Calculated properties

Calculations on a surface Ti atom (bonded to H and 7 Si, and to C of the adsorbate; level with the adsorbate-free surface's top heavy atom) beside intact adsorbed SiH3(NiPr2) on bare C54-phase TiSi2(001) (adsorbate coverage of 0.64 per nm²) with r2SCAN+rVV10 (remark: the thin slab distorts; the surface is metastable, as it has a lower form; a bond of the surface opens) yield a bond length Ti-H of 2.20 Å, a shortest bond length Ti-Si of 2.56 Å, a longest bond length Ti-Si of 2.87 Å and a bond length Ti-C (to the adsorbate) of 2.67 Å.